Calculated properties

Si–N bond cleavage by F⁻ in the silicon nitride cluster model Si(OH)3-NHSiH3 in aqueous solution, no further explicit waters, etchant at 1 mol/L, an alternative to the lowest path found, associative path by r2SCAN-D4/SMD//B3LYP-D4 (remark: this method missed its lab check; with so few waters the separated reactants lie too high, so the etchant seems too reactive; ωB97M-V's Si-N barriers are far below those from measured etch rates) -> Gibbs free energy barrier at 25 °C (largest rise from the reactants or any preceding minimum) 101.9 kJ/mol
the aqueous oxidation of the Si-Ge bond of SiH(SiH3)2-GeH3 (a cluster model of SiGe) by peracetic acid, 3 further explicit waters, etchant at 1 mol/L, one-step oxidation by ωB97M-V/SMD//B3LYP-D4 (remark: this method missed its lab check; ωB97M-V's barriers for Ge and SiGe are far above those from measured etch rates) -> Gibbs free energy barrier at 25 °C (largest rise from the reactants or any preceding minimum) 126.2 kJ/mol, log10 of the Eyring rate constant per bond (s⁻¹) at 25 °C and 1 M etchant -9.3, dilute-limit log k at 25 °C (k = second-order Eyring rate constant per bond in M⁻¹ s⁻¹) -9.3
acid hydrolysis of the Si–O bond in the SiO2 cluster model Si(OH)2F-OSiH3 by aqueous H3O⁺, microsolvated by 4 extra waters, 1 mol/L etchant, associative route, not the most favorable path found by ωB97M-V/C-PCM//B3LYP-D4 (remark: this method missed its lab check; probably too high, as the hydronium must stay beside the bond) -> Gibbs free energy barrier at 25 °C (largest rise from the reactants or any preceding minimum) 80.7 kJ/mol
HF2⁻-mediated Si–N bond breaking in the Si(OH)3-NHSiH3 cluster model of silicon nitride in water, microsolvated by 3 extra waters, 1 mol/L etchant, associative route, not the most favorable path found by DLPNO-CCSD(T)/CBS//B3LYP-D4 plus ωB97M-V/SMD solvation (remark: this method missed its lab check; ωB97M-V's Si-N barriers are far below those from measured etch rates) -> Gibbs free energy barrier at 25 °C (largest rise from the reactants or any preceding minimum) 71.7 kJ/mol
the aqueous cleavage of the Si-Si bond of SiH2(SiH3)-SiH3 (a cluster model of silicon) by NH3, 3 further explicit waters, etchant at 1 mol/L, direct path with no adduct by LC-ωPBE-D3(BJ)/SMD//B3LYP-D4 (remark: this method missed its lab check) -> Gibbs free energy barrier at 25 °C (largest rise from the reactants or any preceding minimum) 157.4 kJ/mol, log10 of the Eyring rate constant per bond (s⁻¹) at 25 °C and 1 M etchant -14.8
H2O2-mediated oxidation of the silicon model compound Si(SiH3)2(OH)–H at the Si–H bond in aqueous solution, reactants plus 3 explicit H2O, etchant conc. 1 M, multistep oxidative route by DLPNO-CCSD(T)/CBS//B3LYP-D4 plus ωB97M-V/SMD solvation (remark: this method missed its lab check) -> Gibbs free energy barrier at 25 °C (largest rise from the reactants or any preceding minimum) 126.4 kJ/mol, log10 of the Eyring rate constant per bond (s⁻¹) at 25 °C and 1 M etchant -9.3
the aqueous cleavage of the Si-Si bond of SiH(SiH3)2-SiH3 (a cluster model of silicon) by water (helped by NH3), 3 further explicit waters, etchant at 1 mol/L, associative path by PBE0-D3(BJ)/SMD//B3LYP-D4 (remark: this method missed its lab check) -> Gibbs free energy barrier at 25 °C (largest rise from the reactants or any preceding minimum) 100.0 kJ/mol, log10 of the Eyring rate constant per bond (s⁻¹) at 25 °C and 1 M etchant -4.7
aqueous reaction of water with the SiGe model cluster Si(SiH3)2(OH)-GeH3 that breaks the Si–Ge bond, neat H₂O, direct path not via an adduct, 3 added explicit H₂O by ωB97M-V/SMD//B3LYP-D4 (remark: this method missed its lab check; ωB97M-V's barriers for Ge and SiGe are far above those from measured etch rates) -> Gibbs free energy barrier at 25 °C (largest rise from the reactants or any preceding minimum) 74.8 kJ/mol, log10 of the reaction rate per bond in 1/s from the Eyring equation for pure water at 25 °C -0.3
aqueous Si–N bond cleavage by OH⁻ at a SiF-NH corner site of the Si4(NH)6 cage model of silicon nitride (other corners H-terminated), 3 extra explicit H2O, [etchant] = 1 M, associative pathway by PBE0-D3(BJ)/SMD//B3LYP-D4 (remark: this method missed its lab check; ωB97M-V's Si-N barriers are far below those from measured etch rates) -> Gibbs free energy barrier at 25 °C (largest rise from the reactants or any preceding minimum) 54.5 kJ/mol, log10 of the Eyring rate constant per bond (s⁻¹) at 25 °C and 1 M etchant 3.2
F⁻-induced Si–Si bond scission in the silicon model cluster SiH2(OH)–Si(SiH3)3 in water, 3 extra explicit H2O, [etchant] = 1 M, associative pathway by ωB97M-V/SMD//B3LYP-D4 (remark: this method missed its lab check; B3LYP-D4 and ωB97M-V disagree, so the saddle may be misplaced) -> Gibbs free energy barrier at 25 °C (largest rise from the reactants or any preceding minimum) 43.0 kJ/mol, log10 of the Eyring rate constant per bond (s⁻¹) at 25 °C and 1 M etchant 5.3, dilute-limit log k at 25 °C (k = second-order Eyring rate constant per bond in M⁻¹ s⁻¹) 5.3
aqueous cleavage of the Sn-O bond of Sn(OH)3-OGa(OH)2(H2O) (a cluster model of an oxide of In, Ga, Zn or Sn, such as IGZO or ITO) by H2O2 (keeping its O-O bond), +3 explicit H₂O, c(etchant) = 1 mol/L, metal first coordinates the entering group, alternative to the most favorable path found by r2SCAN-D4/SMD//B3LYP-D4 (remark: this method missed its lab check; the metal has fewer neighbors than in many solids, so may react far more easily than its film; the metal may hold too few waters; ωB97M-V's barriers on metals are below measured ones; forms with a further bridge, which can be much lower, were left out) -> Gibbs free energy barrier at 25 °C (largest rise from the reactants or any preceding minimum) 45.2 kJ/mol
reaction GeH(GeH3)2-GeH3 + H2O (Ge-Ge cleavage, aqueous, Ge cluster model), neat H₂O, direct path not via an adduct, 3 added explicit H₂O by r2SCAN-D4/SMD//B3LYP-D4 (remark: this method missed its lab check; rough, as its top isn't a saddle; ωB97M-V's barriers for Ge and SiGe are far above those from measured etch rates) -> Gibbs free energy barrier at 25 °C (largest rise from the reactants or any preceding minimum) 175.7 kJ/mol, log10 of the reaction rate per bond in 1/s from the Eyring equation for pure water at 25 °C -18.0
the aqueous cleavage of the Sn-O bond of Sn(OH)3-OSi(OH)3 (a cluster model of a silicate of Sn) by acid hydrolysis with H3O⁺, 3 further explicit waters, etchant at 1 mol/L, hydrolysis by ωB97M-V/SMD//B3LYP-D4 (remark: this method missed its lab check; the metal has fewer neighbors than in many solids, so may react far more easily than its film; the metal may hold too few waters; ωB97M-V's barriers on metals are below measured ones; forms with a further bridge, which can be much lower, were left out) -> Gibbs free energy barrier at 25 °C (largest rise from the reactants or any preceding minimum) 45.2 kJ/mol, log10 of the Eyring rate constant per bond (s⁻¹) at 25 °C and 1 M etchant 4.9
the aqueous cleavage of the Si-Ge bond of SiH2(OH)-Ge(GeH3)3 (a cluster model of SiGe) by HF, 3 further explicit waters, etchant at 1 mol/L, associative path by r2SCAN-D4/SMD//B3LYP-D4 (remark: this method missed its lab check; ωB97M-V's barriers for Ge and SiGe are far above those from measured etch rates) -> Gibbs free energy barrier at 25 °C (largest rise from the reactants or any preceding minimum) 49.2 kJ/mol, log10 of the Eyring rate constant per bond (s⁻¹) at 25 °C and 1 M etchant 4.2
Si-N hydrolysis in Si(NH2)2(OH)-NHSiH3 (SiN cluster model, aqueous, ethylenediamine-assisted), 3 extra explicit H2O, [etchant] = 1 M, associative pathway by r2SCAN-D4/SMD//B3LYP-D4 (remark: this method missed its lab check; ωB97M-V's Si-N barriers are far below those from measured etch rates) -> Gibbs free energy barrier at 25 °C (largest rise from the reactants or any preceding minimum) 47.5 kJ/mol, log10 of the Eyring rate constant per bond (s⁻¹) at 25 °C and 1 M etchant 4.5
cleavage of the Ge–Si bond by aqueous F⁻ in the Ge(SiH3)(OH)2-SiH3 cluster model of SiGe, with 3 extra explicit water molecules and 1 M etchant, via a direct route with no adduct, other than the lowest route identified by ωB97M-V/SMD//B3LYP-D4 (remark: this method missed its lab check; ωB97M-V's barriers for Ge and SiGe are far above those from measured etch rates) -> Gibbs free energy barrier at 25 °C (largest rise from the reactants or any preceding minimum) 124.6 kJ/mol
reaction of H3O⁺(aq) with the low-k SiOCH model cluster SiF3-CH3 that hydrolyzes the Si–C bond, 1 further explicit water, etchant at 1 mol/L, associative path by ωB97M-V/SMD//B3LYP-D4 (remark: this method missed its lab check; with so few waters the separated reactants lie too high, so the etchant seems too reactive) -> Gibbs free energy barrier at 25 °C (largest rise from the reactants or any preceding minimum) 202.7 kJ/mol, log10 of the Eyring rate constant per bond (s⁻¹) at 25 °C and 1 M etchant -22.7, dilute-limit log k at 25 °C (k = second-order Eyring rate constant per bond in M⁻¹ s⁻¹) -22.7
cleavage of the silicon–bromine bond by aqueous F⁻ on a halogen-etched silicon surface modeled as a SiH2(SiH3)–Br cluster, 3 extra explicit H2O, [etchant] = 1 M, associative pathway by r2SCAN-D4/SMD//B3LYP-D4 (remark: this method missed its lab check; rough, as its top isn't a saddle) -> Gibbs free energy barrier at 25 °C (largest rise from the reactants or any preceding minimum) 30.6 kJ/mol, log10 of the Eyring rate constant per bond (s⁻¹) at 25 °C and 1 M etchant 7.4
Si–N bond rupture upon HF attack on the silicon nitride model compound Si(NH2)F2-NHSiH3 in aqueous media, 3 extra explicit H2O, [etchant] = 1 M, associative pathway by PBE0-D3(BJ)/SMD//B3LYP-D4 (remark: this method missed its lab check; ωB97M-V's Si-N barriers are far below those from measured etch rates) -> Gibbs free energy barrier at 25 °C (largest rise from the reactants or any preceding minimum) 39.8 kJ/mol, log10 of the Eyring rate constant per bond (s⁻¹) at 25 °C and 1 M etchant 5.8
the aqueous cleavage of the Zn-O bond of Zn(OH)(H2O)2-OIn(OH)2(H2O) (a cluster model of an oxide of In, Ga, Zn or Sn, such as IGZO or ITO) by oxalic acid, 3 further explicit waters, etchant at 1 mol/L, a path on which the metal first binds the new group by r2SCAN-D4/SMD//B3LYP-D4 (remark: this method missed its lab check; rough, as its top isn't a saddle; the metal has fewer neighbors than in many solids, so may react far more easily than its film; the metal may hold too few waters; ωB97M-V's barriers on metals are below measured ones; forms with a further bridge, which can be much lower, were left out) -> Gibbs free energy barrier at 25 °C (largest rise from the reactants or any preceding minimum) 40.2 kJ/mol, log10 of the Eyring rate constant per bond (s⁻¹) at 25 °C and 1 M etchant 5.8
Si–N bond rupture upon HF attack on the silicon nitride model compound Si(NH2)2F-NH2 in aqueous media, 3 extra explicit H2O, [etchant] = 1 M, associative pathway by DLPNO-CCSD(T)/CBS//B3LYP-D4 plus ωB97M-V/SMD solvation (remark: this method missed its lab check; ωB97M-V's Si-N barriers are far below those from measured etch rates) -> Gibbs free energy barrier at 25 °C (largest rise from the reactants or any preceding minimum) 25.4 kJ/mol, log10 of the Eyring rate constant per bond (s⁻¹) at 25 °C and 1 M etchant 8.3
HCl attack on a Ge(OH)2F-OGe(OH)3 cluster representing GeO2 with Ge–O bond rupture in aqueous medium, 3 extra explicit H2O, [preassociated etchant] = 1 M, associative mechanism by PBE0-D3(BJ)/SMD//B3LYP-D4 (remark: this method missed its lab check) -> Gibbs free energy barrier at 25 °C (largest rise from the reactants or any preceding minimum) 28.8 kJ/mol, common logarithm of the transition-state theory (TST) rate per bond per second with 1 molar pre-associated etchant at 25 °C 7.7
Si–N bond rupture upon HF attack on the silicon nitride model compound Si(NH2)3-NH2 in aqueous media, microsolvated by 3 extra waters, 1 mol/L etchant, associative route, not the most favorable path found by PBE0-D3(BJ)/SMD//B3LYP-D4 (remark: this method missed its lab check; ωB97M-V's Si-N barriers are far below those from measured etch rates) -> Gibbs free energy barrier at 25 °C (largest rise from the reactants or any preceding minimum) 21.1 kJ/mol
hydrolytic cleavage of the Si–F bond in Si(OH)2F-F in liquid water, neat H₂O, associative path, 3 added explicit H₂O by DLPNO-CCSD(T)/CBS//B3LYP-D4 plus ωB97M-V/SMD solvation (remark: this method missed its lab check) -> Gibbs free energy barrier at 25 °C (largest rise from the reactants or any preceding minimum) 59.9 kJ/mol, log10 of the reaction rate per bond in 1/s from the Eyring equation for pure water at 25 °C 2.3
Si-N cleavage by F⁻(aq) + NH4⁺(aq) in Si(NH2)3-NH2 (SiN cluster model), 1 M pre-complexed etchant, +3 explicit H2O, associative route, alternative to the lowest route found by LC-ωPBE-D3(BJ)/SMD//B3LYP-D4 (remark: this method missed its lab check; ωB97M-V's Si-N barriers are far below those from measured etch rates) -> Gibbs free energy barrier at 25 °C (largest rise from the reactants or any preceding minimum) 44.2 kJ/mol
the aqueous cleavage of the Si-N bond of SiH(OH)2-NHSiH3 (a cluster model of silicon nitride) by HF2⁻, 3 further explicit waters, etchant at 1 mol/L, associative path by DLPNO-CCSD(T)/CBS//B3LYP-D4 plus ωB97M-V/SMD solvation (remark: this method missed its lab check; ωB97M-V's Si-N barriers are far below those from measured etch rates) -> Gibbs free energy barrier at 25 °C (largest rise from the reactants or any preceding minimum) 65.4 kJ/mol, log10 of the Eyring rate constant per bond (s⁻¹) at 25 °C and 1 M etchant 1.3
Si–O bond cleavage in Si(OH)3-OAl(OH)2(H2O) (aluminum silicate cluster model) by OH⁻ in aqueous solution, 3 extra explicit H2O, [etchant] = 1 M, associative pathway by ωB97M-V/SMD//B3LYP-D4 (remark: this method missed its lab check; the metal has fewer neighbors than in many solids, so may react far more easily than its film; the metal may hold too few waters; forms with a further bridge, which can be much lower, were left out) -> Gibbs free energy barrier at 25 °C (largest rise from the reactants or any preceding minimum) 113.1 kJ/mol, log10 of the Eyring rate constant per bond (s⁻¹) at 25 °C and 1 M etchant -7.0
Si–Ge bond oxidation in Si(GeH3)2(OH)-GeH3 (SiGe cluster model) by aqueous H2O2, reactants plus 3 explicit H2O, etchant conc. 1 M, multistep oxidative route by PBE0-D3(BJ)/SMD//B3LYP-D4 (remark: this method missed its lab check; ωB97M-V's barriers for Ge and SiGe are far above those from measured etch rates) -> Gibbs free energy barrier at 25 °C (largest rise from the reactants or any preceding minimum) 80.4 kJ/mol, log10 of the Eyring rate constant per bond (s⁻¹) at 25 °C and 1 M etchant -1.3
the aqueous cleavage of the Ge-O bond of Ge(OH)3-OSiH3 (a cluster model of SiGe's oxide) by HF2⁻, 3 further explicit waters, etchant at 1 mol/L, an alternative to the lowest path found, associative path by LC-ωPBE-D3(BJ)/SMD//B3LYP-D4 (remark: this method missed its lab check; the vibrations don't confirm a saddle) -> Gibbs free energy barrier at 25 °C (largest rise from the reactants or any preceding minimum) 44.3 kJ/mol
the aqueous cleavage of the Si-Ge bond of SiH(GeH3)F-GeH3 (a cluster model of SiGe) by F⁻, 3 further explicit waters, etchant at 1 mol/L, associative path by LC-ωPBE-D3(BJ)/SMD//B3LYP-D4 (remark: this method missed its lab check; ωB97M-V's barriers for Ge and SiGe are far above those from measured etch rates) -> Gibbs free energy barrier at 25 °C (largest rise from the reactants or any preceding minimum) 65.2 kJ/mol, log10 of the Eyring rate constant per bond (s⁻¹) at 25 °C and 1 M etchant 1.4
H2O2 oxidation of the Ge–Ge linkage of GeH(GeH3)F-GeH3 (a molecular model of germanium) in water, reactants plus 3 explicit H2O, etchant conc. 1 M, multistep oxidative route by ωB97M-V/SMD//B3LYP-D4 (remark: this method missed its lab check; ωB97M-V's barriers for Ge and SiGe are far above those from measured etch rates) -> Gibbs free energy barrier at 25 °C (largest rise from the reactants or any preceding minimum) 132.8 kJ/mol, log10 of the Eyring rate constant per bond (s⁻¹) at 25 °C and 1 M etchant -10.5, dilute-limit log k at 25 °C (k = second-order Eyring rate constant per bond in M⁻¹ s⁻¹) -10.5
acid hydrolysis of the In–P bond in the InP cluster model InCl2(H2O)-PH2 by aqueous H3O⁺, hydrolysis in 1 M etchant with 3 extra explicit solvent waters by r2SCAN-D4/SMD//B3LYP-D4 (remark: this method missed its lab check; the metal has fewer neighbors than in many solids, so may react far more easily than its film; the metal may hold too few waters; ωB97M-V's barriers on metals are below measured ones) -> Gibbs free energy barrier at 25 °C (largest rise from the reactants or any preceding minimum) 61.8 kJ/mol, log10 of the Eyring rate constant per bond (s⁻¹) at 25 °C and 1 M etchant 2.0